r²SCAN run on Pd3PtGa in #62 finished: average interband ε₂ between 800 and 2500 nm = 54
r²SCAN run on SrZn2Al5 in #71 finished: average interband ε₂ between 800 and 2500 nm = 54
r²SCAN run on Ti5RhIr4 in #123 finished: average interband ε₂ between 800 and 2500 nm = 15
r²SCAN run on Cu2AuZn in Pmm2 finished: average interband ε₂ between 800 and 2500 nm = 27
r²SCAN run on Ca2YSn9 in #123 finished: average interband ε₂ between 800 and 2500 nm = 79
r2SCAN+rVV10 run on Sr4GaSb4 in #137 finished: average interband ε₂ between 800 and 2500 nm = 6.5
r²SCAN run on Th2FeB10 in Pbam finished: average interband ε₂ between 800 and 2500 nm = 19
r²SCAN run on HfRh in Pnma finished: average interband ε₂ between 800 and 2500 nm = 40
r²SCAN run on LaTa2Al4 in I4/mmm finished: average interband ε₂ between 800 and 2500 nm = 32
r²SCAN run on SrMgPd4Sb2 in #166 finished: average interband ε₂ between 800 and 2500 nm = 18
r²SCAN run on Hf6ZnSb2 in #189 finished: average interband ε₂ between 800 and 2500 nm = 27
r²SCAN run on ZrIrPtZn in I-4m2 finished: average interband ε₂ between 800 and 2500 nm = 14
r²SCAN run on Tm2CdGe2 in #127 finished: average interband ε₂ between 800 and 2500 nm = 20
r²SCAN run on LaRh6As4 in #187 finished: average interband ε₂ between 800 and 2500 nm = 24
r²SCAN run on CuNiAsS2 in #36 finished: average interband ε₂ between 800 and 2500 nm = 27
r²SCAN run on Zr2AsP in R3m finished: average interband ε₂ between 800 and 2500 nm = 36
r²SCAN run on MgZr4Ru5 in #123 finished: average interband ε₂ between 800 and 2500 nm = 21
r²SCAN run on ThTc4Ge2 in #65 finished: average interband ε₂ between 800 and 2500 nm = 24
r²SCAN run on VMnNiPt in #47 finished: average interband ε₂ between 800 and 2500 nm = 25
r²SCAN run on Rh2Ir3Pt2 in Cmmm finished: average interband ε₂ between 800 and 2500 nm = 106
r²SCAN run on Zr3Rh4Ge4 in #71 finished: average interband ε₂ between 800 and 2500 nm = 26
r²SCAN run on MgSi in #2 finished: average interband ε₂ between 800 and 2500 nm = 24
r²SCAN run on La2Zn4InSi3 in #115 finished: average interband ε₂ between 800 and 2500 nm = 38
r²SCAN run on Mg6Ag10Ga in #162 finished: average interband ε₂ between 800 and 2500 nm = 39